DFT results

MnPaI₆ in C2/m by HSE06 => calculated minimum direct energy gap 2.95 eV
RbNa₂Cu₃P₂ in R3̄m by r2SCAN => effective mass of holes in the a–b plane 0.38 m₀, hole eff. mass (c direction) 1.4 m₀
VMo₂Cr₃ in Cmmm by r2SCAN => distance between the nearest molybdenum and chromium atoms 2.57 Å, distance between the nearest vanadium and chromium atoms 2.58 Å
NaLi3Ru2O6 in C2/m, 99Ru Mössbauer spectrum by r2SCAN => isomer shift at Ru nuclei with respect to a metallic Ru absorber -0.28 mm/s, quadrupolar coupling constant at the Ru nucleus -0.43 mm/s, electric field gradient V_zz at Ru -5.50 ×10²¹ V/m², Ru-site field-gradient asymmetry parameter 0.26
Ca₃CuSn₃ in C2/m by r2SCAN => mean Ca Bader volume 15.5 Å³, mean Cu Bader volume 21.4 Å³, mean Sn Bader volume 39.7 Å³
CrVO4-type InPO₄ by r2SCAN => mean In Bader volume 12.0 Å³, mean P Bader volume 2.8 Å³, mean O Bader volume 14.7 Å³
SrCaAu₄Sn₂ in R3̄m by r2SCAN => bare intraband plasma frequency ħω_p 4.89 eV, lowest unscreened intraband plasma energy over electric-field directions 4.19 eV, lowest bulk plasmon energy 11.77 eV, plasmonic quality factor −ε_1/ε_2 at 633 nm 1.3, absorptance averaged over the solar spectrum in the opaque limit 27 %, visible light transmittance of a 10 nm film 35 %
KCaUCl₆ in P3̄1c by r2SCAN+U => site-resolved magnetic moment (U) 2.72 Bohr magnetons
Rb₃Tm₂SbTe₆ in C2/m by r2SCAN+rVV10 => n-type DOS effective mass 2.5 m₀, conduction-band effective DOS at 300 K 9.9e+19 cm⁻³, energy separation between the two lowest conduction bands 0.04 eV, hole mass 1.1 m₀, effective hole mass for density of states calculations 5.0 m₀, N_v at 300 K 2.8e+20 cm⁻³
HfPd5Ag2 in I4/mmm by r2SCAN => CIELAB lightness L* 81, a* (CIELAB colour) -1, CIE b* -3, chroma in the CIE L*a*b* colour space 3
C12H14CaN2O8 in C2/m by r2SCAN+rVV10 => magnitude of e²qQ/h at the N site 3.53 MHz, N NQR frequency ν_NQR (highest line) 3.06 MHz
TiAgGa2 in P4/mmm by r2SCAN => calculated bandgap 0.00 eV
PuI₃ in Cmcm by r2SCAN+rVV10 shifted to the HSE06 gap => n_∞ 2.30, high-frequency relative permittivity 5.29, refractive index at 589 nm 2.61, long-wavelength birefringence 0.183, 589 nm birefringence 0.371, direct absorption onset at α = 1 μm⁻¹ 2.01 eV
HfIr₂Cu in P4/mmm by r2SCAN => interband contribution to ε_2 at 0.5 eV 53, interband contribution to ε_2 at 0.75 eV 30, interband contribution to ε_2 at 1 eV 17, interband contribution to ε_2 at 1.25 eV 20, interband contribution to ε_2 at 1.5 eV 27, interband contribution to ε_2 at 2 eV 31
huntite-type TbAl₃(BO₃)₄ by r2SCAN shifted to the HSE06 gap (remark: 4f levels left out) => direct absorption onset at α = 1 μm⁻¹ 7.50 eV, calculated E_onset − E_g 0.07 eV, direct absorption onset at α = 10 μm⁻¹ 8.17 eV, optical absorption coefficient for vertical transitions at a wavelength of 589 nm 0.00 per μm, ideal solar conversion efficiency of a 0.5 micron thick PV cell without phonon-assisted absorption 0.0 %
Sc₄PtC₂ in Cmcm by r2SCAN => calculated E_g^SOC 0.00 eV
TiW₂Ru₅B₂ in P4/mbm by r2SCAN => mean net atomic charge of Ti from Bader analysis 1.43 e, mean net atomic charge of W from Bader analysis 0.90 e, mean net atomic charge of Ru from Bader analysis -0.58 e, mean net atomic charge of B from Bader analysis -0.16 e
VNiZn in I4mm by r2SCAN => magnetic moment per atom 0.00 μB/atom
Ca₆Pd₂In in Immm by r2SCAN => closest Pd–Pd contact distance 2.84 Å, distance between the nearest calcium and palladium atoms 2.93 Å, distance between the nearest palladium and indium atoms 3.13 Å, distance between the nearest calcium and indium atoms 3.29 Å
PbInCrCl₆ in P312 by r2SCAN+U+rVV10 => effective mass of holes in the a–b plane 1.5 m₀, hole eff. mass (c direction) 3.8 m₀
Sc6IrO12 in R-3 by GW (G0W0@r2SCAN) => calculated bandgap 1.88 eV
Sr₃Al₃N₅ in P1̄ by r2SCAN => average electron effective mass 0.35 m₀
CeNi2Sb2 in P4/nmm by r2SCAN => V/N 19.9 A^3/atom
BaHoCo₄O₇ in Cmc2₁ by r2SCAN+U => n-type DOS effective mass 9.3 m₀, conduction-band effective DOS at 300 K 7.1e+20 cm⁻³, ΔE to next CB (same spin) 0.00 eV, hole mass 4.4 m₀, effective hole mass for density of states calculations 7.1 m₀, N_v at 300 K 4.7e+20 cm⁻³